DFT results

Calculations on a H_{i} (q = 0) center in tetragonal HfAgZn [I4mm, No. 107] (27-atom cell) with SCAN+rVV10 yield a density of electronic states g(E) within roughly 0.4 eV on either side of the Fermi level of 0.640 states/eV per atom.
Calculations on a C_{N} (q = 0) center (next to 2 Nb and 4 Ti) in tetragonal Ti2Nb2CN3 [P4/mmm, No. 123] (32-atom cell) with HSE06 hybrid DFT yield a density of electronic states g(E) within roughly 0.4 eV on either side of the Fermi level of 0.330 states/eV per atom.
With vdW-DF2, we obtain for a V_{In} (q = 0) center in trigonal Mg6RhIn2 [P31m, No. 157] (54-atom cell) a density of electronic states g(E) within roughly 0.4 eV on either side of the Fermi level of 0.386 states/eV per atom.
With HSE06 hybrid DFT, we obtain for monoclinic Sr8Te5Se [C2/m, No. 12] a density of electronic states g(E) within roughly 0.4 eV on either side of the Fermi level of 0.183 states/eV per atom.